When a (110) film of GdPtSi (about 7 Å thick, with Ni for the outermost Pt) is calculated with HSE06, the calculated band gap is 0.00 eV.